Computed values

Compound & Space group & System & Theory & Remark & Result & measured \\
\hline
SrCu$_2$O$_2$ & I4$_1$/amd & +2% equibiaxial strain in (001) & rigid-ion Morse (force field) & doubtful: it relaxed to a cell whose proportions differ from the given one's by over 8% & volume 14.1 Å³/atom & - \\
W$_2$P$_3$ & C2/m & in the W$_2$As$_3$ lattice & EV93 & - & density of states within about 0.2 eV of the Fermi level 0.422 states/eV per atom & - \\
Cs2TlI3 & Immm & - & LDA & - & volume 47.2 Å³/atom & - \\
CuNbO$_3$ & P2$_1$/c & -1% equibiaxial strain in (001) & r²SCAN & - & lattice constant a 5.586 Å; lattice constant b 5.074 Å; lattice constant c 7.788 Å; density 6.178 g/cm³; mean distance to the nearest neighbour 1.915 Å; shortest distance from O to its first shell of neighbours 1.872 Å & - \\
Al$_3$GaS$_4$F$_4$ & P3m1 & - & rVV10 & - & hole mass (harmonic mean over directions) 1.883 m_e; shear modulus (Hill average) 19.15 GPa; Young's modulus (Hill average) 48.82 GPa; elastic constant C11 96.48 GPa; elastic constant C12 32.74 GPa & - \\
SnGe$_{10}$C$_3$ & Imm2 & - & r²SCAN & - & volume 18.8 Å³/atom & - \\
Ta$_5$Mn$_4$Ni & P4/mmm & - & r²SCAN & - & lattice constant a 3.051 Å; lattice constant c 15.20 Å; density 13.88 g/cm³; mean distance to the nearest neighbour 2.633 Å & - \\
AuZn3 & Pmm2 & - & SCAN+rVV10 & - & density of states within about 0.2 eV of the Fermi level 0.208 states/eV per atom; mean Fermi velocity 12.48 10⁵ m/s & - \\
Fe$_2$Co$_2$Pd$_3$ & R3m & +2.4% equibiaxial strain in (0001) & HSE06 & - & density of states within about 0.2 eV of the Fermi level 0.382 states/eV per atom; spin polarisation near the Fermi level -39.73 %; largest spin moment on one atom 3.392 μB & - \\
K2NaGeOF5 & I4mm & - & r²SCAN & - & hole mass (harmonic mean over directions) 2.581 m_e & - \\
Sc$_4$ZrAu & P4/mmm & - & r2SCAN+SOC & - & density of states within about 0.2 eV of the Fermi level 1.361 states/eV per atom & - \\
Al$_2$B$_4$N$_3$As$_3$ & Amm2 & - & HSE06+D3(BJ) & - & calculated band gap 0.95 eV & - \\
In5GaAs2Sb4 & Pm & - & HSE06 & doubtful & density of states within about 0.4 eV of the Fermi level 0.401 states/eV per atom & - \\
ZrO$_2$ & P3$_1$21 & in the TiO$_2$ lattice & HSEsol & - & calculated band gap 6.22 eV & ZrO2 (phase not stated): band gap 5.8 eV (gate oxide) \\
Ag$_2$ZnSnS$_4$ & Ama2 & - & HSE06 & - & calculated smallest direct gap 1.154 eV & - \\
Ba$_2$PdS & R-3m & - & LDA & - & calculated band gap 0.83 eV & - \\
CaTaNbIr$_3$ & I4/mmm & - & SCAN+rVV10 & doubtful: it includes the strain energy of another functional's geometry & formation energy -0.52 eV/atom & - \\
TiWPt$_2$Al$_4$ & Pmm2 & ε$_{biax}$ = -3% in the (001) plane, all other strains zero & EAM (force field) & - & energy relative to the unstrained cell 30.00 meV/atom; mean in-plane stress, positive in tension -10.69 GPa & - \\
TaW$_2$C$_2$ & R-3m & - & PBEsol & - & density of states within about 0.2 eV of the Fermi level 0.368 states/eV per atom & - \\
Cd$_3$ZnSTe$_3$ & R3m & - & PET-OMat-S (machine-learned potential) & - & shear modulus (Hill average) 15.54 GPa; Young's modulus (Hill average) 41.21 GPa; elastic constant C11 63.72 GPa; elastic constant C12 28.47 GPa; elastic constant C13 24.74 GPa; elastic constant C33 72.58 GPa & - \\
Pb$_3$O$_4$ & Pbam & +0.5% equibiaxial strain in (001) & HSE12s & - & calculated smallest direct gap 2.741 eV; hole mass (harmonic mean over directions) 0.675 m_e & - \\
Ba$_3$ZnP$_2$O & P4/mmm & - & PBEsol & - & mean electron effective mass 0.43 m_e & - \\
PtSnSe$_3$ & C2/m & applied [100]–[010] shear of +1.8% & HSE06 & - & calculated smallest direct gap 1.608 eV & - \\
Ca$_3$GeO$_5$ & P-43m & -1% equibiaxial strain in (001) & r²SCAN & - & calculated smallest direct gap 3.172 eV & - \\